Relaxed structures from a DFT study of Si on Al's site near the interface of Al2O3 on Si(001)

They can include metastable forms and reference structures, such as a clean host or a free molecule. Learned potentials proposed many of the starting structures, and made any amorphous part.

A periodic cell (Al53H4O93Si105, net moment 1 μB), relaxed in r2SCAN:
255
Lattice="10.8885 0 0 0 10.8885 0 0.0498 0.3116 31.9149" pbc="T T T"
O 1.468 4.249 0.001
O 4.042 7.061 0.09
Si 8.378 2.59 0.549
Si 0.267 5.301 0.546
Si 5.13 5.91 0.545
Si 6 10.435 0.501
Si 7.73 8.765 0.641
Si 10.691 0.421 0.689
Si 2.572 3.191 0.691
Si 3.043 8.21 0.715
Si 6.876 1.34 1.835
Si 1.399 6.945 1.845
Si 6.813 6.972 1.849
Si 1.434 1.544 1.943
Si 9.579 4.165 1.873
Si 9.493 9.687 1.889
Si 4.117 4.332 1.985
Si 4.3 9.669 1.983
Si 2.843 0.151 3.226
Si 5.521 2.831 3.155
Si 8.215 5.589 3.164
Si 0.037 8.307 3.184
Si 8.213 0.138 3.348
Si 0.014 2.848 3.317
Si 2.726 5.643 3.331
Si 5.536 8.267 3.37
Si 6.864 4.213 4.546
Si 4.159 1.529 4.601
Si 9.562 6.952 4.574
Si 1.422 9.674 4.555
Si 9.571 1.5 4.688
Si 1.387 4.235 4.653
Si 4.115 6.956 4.688
Si 6.88 9.643 4.705
Si 0.076 0.126 5.966
Si 5.489 0.157 5.991
Si 2.779 2.863 5.97
Si 8.2 2.887 5.981
Si 0.024 5.61 5.977
Si 5.501 5.558 5.953
Si 2.751 8.335 5.984
Si 8.247 8.279 6.012
Si 1.419 1.494 7.338
Si 4.138 4.222 7.326
Si 9.564 4.242 7.346
Si 6.853 6.919 7.341
Si 1.402 6.963 7.345
Si 4.115 9.682 7.349
Si 9.61 9.665 7.34
Si 6.853 1.517 7.355
Si 2.76 0.139 8.712
Si 8.241 0.144 8.685
Si 0.039 2.856 8.685
Si 5.481 2.878 8.696
Si 2.783 5.589 8.676
Si 8.214 5.589 8.715
Si 0.058 8.321 8.709
Si 5.487 8.3 8.683
Si 4.125 1.508 10.042
Si 1.408 4.227 10.03
Si 6.872 9.663 10.035
Si 9.576 1.502 10.088
Si 6.852 4.224 10.067
Si 4.139 6.935 10.067
Si 9.57 6.981 10.055
Si 1.398 9.672 10.095
Si 5.529 0.173 11.36
Si 2.746 2.844 11.383
Si 8.181 2.851 11.435
Si 0.05 5.612 11.366
Si 5.539 5.608 11.436
Si 2.763 8.286 11.415
Si 8.213 8.318 11.434
Si 0.034 0.139 11.473
Si 4.163 4.174 12.691
Si 9.541 4.29 12.705
Si 4.187 9.68 12.666
Si 1.406 1.518 12.812
Si 6.835 1.478 12.837
Si 1.382 6.931 12.784
Si 6.906 6.961 12.853
Si 9.522 9.679 12.851
Si 2.823 5.517 14.001
Si 2.858 10.984 14.05
Si 10.844 2.942 14.051
Si 5.527 8.415 14.095
Si 5.452 2.855 14.159
Si 8.275 5.571 14.223
Si 10.875 8.271 14.164
Si 8.154 0.147 14.279
Si 4.149 6.968 15.261
Si 1.443 4.192 15.361
Si 1.44 9.666 15.364
Si 9.502 1.66 15.526
Si 6.827 4.193 15.53
Si 4.101 1.466 15.55
Si 9.594 6.94 15.692
Si 6.765 9.672 15.714
Si 0.474 0.607 16.405
Si 2.163 2.285 16.552
Si 5.686 5.898 16.642
Si 2.669 8.131 16.614
Si 0.519 5.805 16.755
Si 7.951 2.73 17.035
Si 7.96 8.09 17.036
Si 5.592 0.423 17.078
O 1.577 7.011 17.199
O 6.839 6.892 17.336
O 6.961 1.383 17.516
H 0.174 0.331 17.845
H 4.884 5.354 17.757
O 3.584 8.731 17.797
O 2.198 2.361 18.228
O 0.424 5.039 18.214
O 8.489 8.749 18.419
O 8.264 3.342 18.482
O 5.202 0.368 18.737
Al 1.09 3.626 19.223
Al 1.609 0.856 19.253
O 1.509 10.028 19.304
Al 7.015 0.899 19.392
Al 3.718 8.289 19.452
O 8.779 0.619 19.605
O 2.532 4.681 19.564
O 5.421 7.634 19.606
O 0.351 2.063 19.687
Al 1.174 6.052 19.722
O 5.468 4.686 19.837
O 7.932 5.626 19.86
Al 8.641 9.654 19.933
Al 6.27 6.179 19.992
O 2.252 7.479 20.022
Al 7.599 3.79 20.127
O 10.696 7.206 20.094
O 6.577 2.289 20.335
Al 4.437 0.214 20.404
Al 0.856 8.778 20.352
O 6.906 10.193 20.366
O 2.892 1.057 20.495
Al 9.829 1.623 20.614
Al 3.927 4.428 20.55
O 0.334 4.675 20.593
Al 9.12 6.653 20.689
O 4.277 9.409 20.716
O 10.166 9.628 20.813
Al 6.016 8.724 20.972
O 8.074 8.118 21.092
O 9.066 3.157 21.163
O 4.135 3.047 21.631
O 6.113 6.616 21.773
O 5.197 0.741 21.943
O 10.601 0.944 22.046
O 3.412 5.498 21.988
Al 2.836 1.886 22.054
Al 5.847 2.504 22.065
O 6.927 4.058 22.07
Al 10.42 4.448 22.122
O 1.373 9.21 22.123
O 9.088 5.717 22.233
O 1.537 3.081 22.402
Al 10.648 10.05 22.51
Al 4.653 6.473 22.73
O 6.204 9.133 22.753
O 7.36 1.67 22.926
Al 2.176 4.635 22.948
Al 8.207 8.451 22.881
Al 6.653 10.933 22.897
Al 8.321 3.123 22.967
O 0.721 5.596 23.065
Al 7.219 5.586 23.078
O 9.992 8.32 23.192
O 2.201 0.864 23.337
O 3.977 7.966 23.274
O 8.331 10.219 23.273
O 10.066 3.189 23.446
Al 2.419 8.761 23.41
Al 0.435 1.838 23.486
Al 10.901 6.991 23.924
O 5.295 2.739 23.98
O 5.485 5.594 23.986
O 7.658 7.154 23.958
O 7.947 4.366 24.318
Al 4.987 9.169 24.279
O 10.749 10.827 24.251
O 3 4.132 24.412
O 5.712 10.826 24.508
O 1.454 7.835 24.587
Al 4.755 4.221 24.694
O 3.174 9.711 24.795
Al 9.137 10.481 24.835
Al 2.14 0.471 25.087
Al 5.08 1.433 25.1
O 1.048 2.077 25.29
O 10.252 6.185 25.36
Al 8.871 5.082 25.587
Al 7.4 7.687 25.628
O 3.45 1.584 25.722
O 5.71 8.288 25.665
O 8.554 9.047 25.72
Al 2.328 3.183 25.842
Al 2.052 8.52 26.146
O 8.572 0.579 26.238
O 1.413 10.259 26.433
O 4.496 4.366 26.482
O 1.867 4.969 26.497
O 7.76 6.142 26.478
O 5.891 2.036 26.571
O 9.898 4.245 26.801
O 3.442 7.467 26.794
Al 0.298 5.719 26.863
Al 3.397 5.721 27.063
Al 7.372 1.411 27.201
O 0.732 7.613 27.187
Al 5.171 8.148 27.43
Al 8.197 9.792 27.352
O 2.712 2.942 27.74
Al 4.743 2.903 27.68
O 7.244 8.338 27.726
Al 0.419 10.911 27.732
O 9.971 9.664 27.945
Al 9.692 3.015 28.005
O 7.978 2.715 28.168
Al 7.584 6.649 28.186
O 7.065 10.932 28.245
O 10.57 1.513 28.348
O 5.649 6.578 28.276
Si 10.653 8.181 28.399
O 4.673 9.49 28.352
O 0.534 5.287 28.646
O 9.504 7.057 28.588
O 4.432 1.404 28.776
Al 2.703 1.575 28.946
O 5.631 3.837 28.938
Al 1.901 4.219 28.936
O 3.312 5.303 28.853
O 1.801 10.963 28.918
Al 5.453 10.795 29.134
O 8.048 5.298 29.261
Al 4.99 5.435 29.44
Al 7.309 3.717 29.53
Al 9.873 5.448 29.647
O 9.958 3.561 29.675
O 0.591 8.587 29.683
O 1.625 2.69 29.896
Al 10.83 2.079 30.219
Al 1.399 9.947 30.346
O 5.685 10.936 30.843
O 0.371 0.386 31.01
O 5.579 5.566 31.03
O 7.587 3.214 31.13
O 10.369 6.081 31.163
H 8.195 8.703 31.163
O 2.577 9.491 31.441
H 3.432 2.891 31.508
O 9.795 1.979 31.849

A periodic cell (Al53H4O93Si105, charge +1), relaxed in r2SCAN:
255
Lattice="10.8885 0 0 0 10.8885 0 0.0498 0.3116 31.9149" pbc="T T T"
O 3.991 7.147 0.04
Si 8.281 2.635 0.548
Si 5.075 5.999 0.524
Si 5.978 10.463 0.452
Si 10.687 0.454 0.613
Si 2.564 3.331 0.613
Si 0.182 5.477 0.562
Si 2.975 8.318 0.607
Si 7.72 8.815 0.601
Si 6.803 1.382 1.826
Si 9.55 4.204 1.841
Si 6.78 7.042 1.813
Si 1.383 7.059 1.836
Si 9.478 9.742 1.848
Si 1.396 1.66 1.854
Si 4.249 9.736 1.915
Si 4.066 4.438 1.977
Si 5.47 2.9 3.132
Si 8.192 5.655 3.127
Si 2.816 0.252 3.156
Si 10.892 8.389 3.177
Si 8.182 0.19 3.312
Si 10.88 2.909 3.291
Si 2.677 5.724 3.326
Si 5.491 8.34 3.32
Si 6.841 4.274 4.51
Si 9.536 7.01 4.549
Si 1.405 9.764 4.513
Si 4.123 1.594 4.574
Si 1.354 4.297 4.634
Si 9.546 1.55 4.65
Si 4.094 7.027 4.66
Si 6.849 9.694 4.666
Si 0.055 0.186 5.945
Si 5.483 5.619 5.927
Si 5.471 0.213 5.961
Si 2.748 2.926 5.954
Si 8.178 2.944 5.95
Si 10.887 5.665 5.962
Si 8.215 8.337 5.988
Si 2.732 8.412 5.954
Si 1.399 1.548 7.323
Si 6.84 1.568 7.328
Si 4.126 4.276 7.303
Si 9.545 4.29 7.327
Si 1.389 7.023 7.315
Si 6.837 6.969 7.324
Si 4.105 9.737 7.328
Si 9.593 9.714 7.315
Si 2.748 0.187 8.698
Si 8.227 0.191 8.671
Si 0.023 2.908 8.677
Si 5.473 2.929 8.679
Si 2.772 5.642 8.66
Si 8.199 5.633 8.703
Si 0.045 8.371 8.693
Si 5.476 8.352 8.674
Si 4.123 1.55 10.024
Si 1.405 4.271 10.017
Si 9.568 7.018 10.04
Si 6.868 9.706 10.028
Si 9.569 1.54 10.077
Si 6.847 4.264 10.058
Si 4.135 6.978 10.056
Si 1.395 9.71 10.081
Si 5.522 0.213 11.358
Si 2.75 2.884 11.378
Si 8.177 2.888 11.433
Si 0.048 5.649 11.362
Si 5.536 5.644 11.433
Si 2.763 8.327 11.415
Si 8.215 8.353 11.431
Si 0.032 0.17 11.466
Si 4.173 4.203 12.692
Si 9.549 4.316 12.702
Si 4.191 9.715 12.671
Si 1.417 1.541 12.802
Si 6.836 1.51 12.836
Si 1.391 6.958 12.781
Si 6.911 6.99 12.85
Si 9.534 9.703 12.849
Si 10.859 2.963 14.047
Si 2.833 5.541 14.009
Si 5.538 8.445 14.102
Si 2.864 11.01 14.072
Si 5.46 2.888 14.175
Si 8.282 5.59 14.228
Si 10.893 8.296 14.173
Si 8.161 0.166 14.27
Si 4.167 6.989 15.263
Si 1.463 4.196 15.364
Si 1.457 9.68 15.392
Si 9.521 1.67 15.506
Si 4.122 1.488 15.572
Si 6.846 4.211 15.554
Si 9.62 6.947 15.686
Si 6.792 9.691 15.72
Si 0.468 0.611 16.425
Si 2.168 2.283 16.578
Si 2.693 8.133 16.643
Si 5.707 5.928 16.656
Si 0.537 5.797 16.765
Si 7.997 2.731 17.044
Si 8.009 8.108 17.035
Si 5.627 0.439 17.099
O 1.591 7.007 17.189
O 6.872 6.926 17.307
O 7.017 1.377 17.514
H 4.897 5.399 17.77
O 3.633 8.692 17.822
H 0.147 0.355 17.859
O 2.18 2.339 18.247
O 0.451 5.014 18.206
O 8.582 8.752 18.399
O 8.357 3.322 18.481
O 5.235 0.381 18.734
Al 1.672 0.83 19.314
Al 1.081 3.599 19.274
O 1.522 10.011 19.288
Al 7.1 0.876 19.396
Al 3.784 8.235 19.479
O 8.859 0.604 19.642
O 2.532 4.643 19.582
O 5.484 7.573 19.642
Al 1.199 6.041 19.722
O 0.427 2.012 19.817
O 5.48 4.659 19.797
O 7.985 5.578 19.861
Al 8.716 9.63 19.94
Al 6.32 6.109 20.043
O 2.293 7.45 20.014
O 10.724 7.209 20.078
Al 7.716 3.737 20.153
O 6.668 2.261 20.338
O 6.965 10.146 20.268
Al 0.889 8.765 20.363
Al 4.526 11.076 20.429
O 2.971 1.011 20.521
Al 3.958 4.382 20.527
O 0.306 4.688 20.572
Al 9.902 1.533 20.733
Al 9.161 6.627 20.695
O 4.352 9.382 20.708
Al 6.098 8.714 20.948
O 10.222 9.651 20.86
O 8.127 8.1 21.087
O 9.139 3.096 21.204
O 4.235 2.997 21.576
O 6.203 6.512 21.809
O 5.33 0.688 21.947
O 3.472 5.427 21.976
Al 2.93 1.897 22.057
Al 5.918 2.456 22.072
O 6.995 4.001 22.09
Al 10.452 4.468 22.128
O 1.407 9.113 22.114
O 10.614 0.904 22.24
O 9.107 5.69 22.236
O 1.625 3.13 22.331
Al 10.712 9.967 22.604
Al 4.744 6.332 22.747
O 6.319 9.119 22.723
Al 8.257 8.424 22.901
O 7.403 1.677 23.011
Al 8.4 3.101 23.02
Al 2.219 4.661 22.955
Al 6.785 10.915 22.984
Al 7.271 5.528 23.096
O 0.76 5.606 23.051
O 4.062 7.817 23.203
O 10.034 8.237 23.193
O 2.216 0.975 23.342
Al 2.498 8.594 23.341
O 8.494 10.2 23.313
Al 0.594 1.969 23.46
O 10.161 3.241 23.457
O 5.095 2.621 24.005
O 5.527 5.44 24.017
Al 0.05 6.952 23.975
O 7.666 7.114 23.959
Al 4.998 9.151 24.151
O 3.302 9.789 24.319
O 8.004 4.335 24.356
O 0.115 10.516 24.437
O 2.937 4.174 24.486
O 5.861 10.745 24.541
O 1.538 7.75 24.618
Al 4.713 4.141 24.791
Al 9.287 10.413 24.941
Al 2.109 11.094 24.974
Al 5.08 1.287 25.123
O 1.095 2.093 25.252
O 10.232 6.191 25.394
Al 8.83 5.144 25.631
Al 7.31 7.681 25.592
O 5.596 8.214 25.593
O 8.471 9.015 25.72
O 3.572 0.909 25.939
Al 2.041 3.411 25.877
O 8.541 0.606 26.151
Al 1.925 8.254 26.289
O 5.889 2.132 26.486
O 7.68 6.177 26.503
O 2.044 9.97 26.535
O 4.408 4.367 26.572
O 1.704 5.068 26.561
O 9.816 4.382 26.939
O 3.367 7.347 26.917
Al 0.166 5.799 27.033
Al 7.365 1.453 27.107
Al 3.264 5.609 27.235
O 0.533 7.624 27.252
Al 8.101 9.782 27.331
Al 5.093 8.073 27.355
O 2.652 2.796 27.488
Al 3.333 10.836 27.515
Al 4.616 2.807 27.675
O 7.012 8.368 27.709
Al 9.641 3.131 28.106
O 4.536 9.598 28.117
O 9.66 9.651 28.053
O 7.955 2.7 28.187
Al 7.46 6.701 28.204
O 7.016 10.966 28.158
O 5.526 6.563 28.329
Si 10.464 8.343 28.447
O 4.45 1.201 28.46
O 10.737 1.828 28.469
Al 1.634 1.894 28.574
O 9.345 7.122 28.675
O 0.424 5.456 28.864
O 2.102 11.131 28.869
O 5.527 3.746 28.976
O 3.195 5.266 29.05
Al 5.505 10.827 29.073
O 7.855 5.348 29.303
Al 7.235 3.697 29.523
Al 4.939 5.36 29.472
Al 9.661 5.602 29.714
O 0.553 8.693 29.654
O 9.727 3.72 29.811
Al 1.681 4.712 29.825
O 1.447 2.95 30
Al 1.382 10.119 30.146
Al 10.662 2.259 30.304
O 5.682 10.889 30.783
O 0.35 0.527 30.932
O 5.507 5.566 31.065
H 8.175 8.751 31.126
O 7.444 3.208 31.155
O 10.21 6.234 31.239
H 3.416 3.09 31.408
O 2.472 9.574 31.351
O 1.568 4.849 31.704
O 9.698 2.008 31.889

A periodic cell (Al53H4O93Si105, net moment 1 μB), relaxed in r2SCAN:
255
Lattice="10.8885 0 0 0 10.8885 0 0.0498 0.3116 31.9149" pbc="T T T"
O 3.998 7.145 0.022
Si 5.08 6.003 0.53
Si 5.988 10.467 0.456
Si 10.693 0.466 0.63
Si 8.283 2.636 0.556
Si 2.557 3.354 0.629
Si 0.175 5.487 0.569
Si 2.983 8.316 0.598
Si 7.728 8.825 0.604
Si 6.808 1.384 1.83
Si 1.409 1.672 1.846
Si 9.548 4.21 1.838
Si 6.786 7.049 1.815
Si 1.385 7.066 1.832
Si 4.252 9.739 1.908
Si 9.485 9.755 1.852
Si 4.074 4.439 1.98
Si 2.813 0.257 3.141
Si 5.473 2.904 3.126
Si 8.193 5.655 3.124
Si 0.007 8.395 3.171
Si 8.182 0.191 3.313
Si 10.885 2.913 3.273
Si 2.681 5.729 3.318
Si 5.493 8.346 3.32
Si 6.845 4.274 4.512
Si 9.542 7.01 4.548
Si 1.41 9.768 4.513
Si 4.122 1.595 4.57
Si 9.553 1.556 4.647
Si 1.357 4.299 4.63
Si 4.096 7.029 4.662
Si 6.849 9.699 4.674
Si 0.058 0.189 5.944
Si 5.485 5.618 5.927
Si 5.466 0.217 5.963
Si 2.749 2.928 5.952
Si 8.185 2.945 5.951
Si 10.891 5.665 5.963
Si 8.218 8.336 5.986
Si 2.732 8.413 5.954
Si 1.401 1.55 7.32
Si 6.843 1.569 7.324
Si 4.127 4.275 7.3
Si 9.553 4.286 7.327
Si 1.395 7.019 7.312
Si 6.841 6.968 7.32
Si 4.105 9.739 7.326
Si 9.596 9.715 7.311
Si 2.749 0.188 8.697
Si 8.229 0.19 8.667
Si 0.028 2.906 8.68
Si 5.476 2.929 8.677
Si 2.774 5.639 8.661
Si 8.204 5.631 8.7
Si 0.049 8.37 8.689
Si 5.478 8.351 8.67
Si 4.126 1.549 10.025
Si 1.41 4.269 10.023
Si 9.572 7.016 10.039
Si 6.871 9.705 10.027
Si 9.572 1.537 10.079
Si 6.852 4.262 10.058
Si 4.138 6.976 10.056
Si 1.398 9.71 10.081
Si 5.525 0.212 11.356
Si 2.754 2.882 11.378
Si 8.181 2.886 11.432
Si 0.05 5.647 11.362
Si 5.54 5.643 11.431
Si 2.766 8.326 11.412
Si 8.218 8.351 11.428
Si 0.034 0.168 11.465
Si 4.177 4.201 12.69
Si 9.552 4.314 12.701
Si 4.193 9.714 12.67
Si 1.42 1.538 12.8
Si 6.841 1.508 12.833
Si 1.395 6.957 12.777
Si 6.915 6.988 12.847
Si 9.536 9.701 12.848
Si 10.862 2.961 14.047
Si 2.838 5.54 14.007
Si 5.541 8.443 14.1
Si 2.867 11.007 14.072
Si 5.465 2.885 14.174
Si 8.284 5.587 14.228
Si 10.896 8.294 14.172
Si 8.164 0.165 14.27
Si 4.169 6.987 15.264
Si 1.468 4.197 15.363
Si 1.459 9.676 15.393
Si 9.525 1.668 15.509
Si 4.125 1.485 15.572
Si 6.849 4.209 15.555
Si 9.622 6.945 15.686
Si 6.795 9.688 15.719
Si 0.476 0.612 16.424
Si 2.174 2.284 16.575
Si 2.694 8.129 16.643
Si 5.71 5.927 16.655
Si 0.538 5.795 16.762
Si 8 2.73 17.042
Si 8.01 8.105 17.034
Si 5.629 0.436 17.095
O 1.595 7.003 17.2
O 6.873 6.924 17.316
O 7.018 1.375 17.518
H 4.898 5.401 17.77
O 3.63 8.69 17.826
H 0.161 0.363 17.863
O 2.178 2.341 18.247
O 0.448 5.013 18.207
O 8.582 8.747 18.403
O 8.359 3.317 18.485
O 5.236 0.381 18.735
Al 1.666 0.829 19.305
Al 1.081 3.598 19.269
O 1.521 10.009 19.295
Al 7.097 0.875 19.393
Al 3.778 8.234 19.481
O 8.856 0.602 19.644
O 2.53 4.643 19.582
O 5.478 7.57 19.648
Al 1.195 6.04 19.715
O 0.424 2.013 19.816
O 5.478 4.656 19.802
O 7.983 5.575 19.863
Al 8.713 9.628 19.939
Al 6.318 6.108 20.043
O 2.289 7.448 20.02
O 10.721 7.207 20.078
Al 7.716 3.734 20.151
O 6.667 2.26 20.339
O 6.963 10.144 20.269
Al 0.885 8.762 20.366
Al 4.522 11.077 20.424
O 2.967 1.011 20.515
Al 3.955 4.38 20.528
O 0.305 4.687 20.572
Al 9.9 1.533 20.731
Al 9.159 6.625 20.696
O 4.349 9.383 20.707
Al 6.094 8.715 20.947
O 10.217 9.646 20.86
O 8.123 8.096 21.09
O 9.138 3.096 21.204
O 4.231 2.995 21.575
O 6.201 6.506 21.81
O 5.328 0.687 21.943
O 3.47 5.424 21.977
Al 2.923 1.895 22.051
Al 5.915 2.455 22.073
O 6.993 3.999 22.093
Al 10.451 4.465 22.128
O 1.401 9.111 22.116
O 10.612 0.903 22.236
O 9.106 5.687 22.236
O 1.62 3.129 22.329
Al 10.704 9.966 22.604
Al 4.741 6.329 22.748
O 6.315 9.117 22.722
Al 8.253 8.421 22.904
O 7.402 1.675 23.009
Al 8.398 3.1 23.021
Al 2.216 4.658 22.956
Al 6.782 10.913 22.98
Al 7.268 5.526 23.099
O 0.757 5.604 23.053
O 4.058 7.814 23.2
O 10.03 8.233 23.194
O 2.213 0.972 23.336
Al 2.495 8.592 23.34
O 8.492 10.199 23.304
Al 0.591 1.962 23.46
O 10.158 3.237 23.456
O 5.098 2.62 24.003
O 5.524 5.436 24.017
Al 0.047 6.95 23.979
O 7.66 7.112 23.961
Al 4.995 9.15 24.15
O 3.303 9.791 24.309
O 8.004 4.334 24.356
O 0.105 10.52 24.431
O 2.936 4.167 24.483
O 5.86 10.744 24.537
O 1.536 7.751 24.617
Al 4.71 4.137 24.794
Al 9.278 10.42 24.938
Al 2.117 11.097 24.973
Al 5.085 1.288 25.125
O 1.098 2.09 25.246
O 10.227 6.192 25.396
Al 8.828 5.142 25.636
Al 7.303 7.68 25.598
O 5.587 8.211 25.589
O 8.457 9.021 25.706
O 3.575 0.907 25.933
Al 2.039 3.411 25.878
O 8.532 0.614 26.141
Al 1.921 8.254 26.292
O 5.889 2.139 26.484
O 7.675 6.172 26.502
O 2.046 9.972 26.525
O 4.403 4.368 26.569
O 1.702 5.07 26.553
O 9.817 4.377 26.935
O 3.363 7.346 26.914
Al 0.164 5.799 27.04
Al 7.364 1.459 27.111
Al 3.26 5.608 27.239
O 0.529 7.627 27.248
Al 8.092 9.782 27.323
Al 5.087 8.072 27.356
O 2.651 2.791 27.481
Al 3.332 10.84 27.518
Al 4.614 2.811 27.681
O 7.009 8.363 27.692
O 9.655 9.651 28.031
Al 9.638 3.137 28.115
O 4.536 9.6 28.112
O 7.009 10.964 28.15
O 7.95 2.706 28.189
Al 7.458 6.699 28.206
O 5.523 6.565 28.329
Si 10.458 8.348 28.445
O 4.452 1.202 28.454
O 10.729 1.828 28.465
Al 1.625 1.897 28.573
O 9.341 7.125 28.668
O 0.425 5.462 28.859
O 2.099 11.134 28.861
O 5.523 3.753 28.974
O 3.192 5.268 29.043
Al 5.503 10.829 29.08
O 7.856 5.349 29.299
Al 7.23 3.701 29.533
Al 4.933 5.366 29.482
O 0.545 8.71 29.645
Al 9.662 5.606 29.722
O 9.732 3.729 29.809
Al 1.679 4.72 29.837
O 1.442 2.956 29.986
Al 1.384 10.128 30.155
Al 10.663 2.262 30.313
O 5.686 10.897 30.781
O 0.361 0.536 30.934
O 5.519 5.57 31.065
H 8.188 8.75 31.131
O 7.449 3.203 31.153
O 10.207 6.248 31.236
O 2.5 9.559 31.317
H 3.396 3.149 31.394
O 1.559 4.874 31.686
O 9.698 2.013 31.873
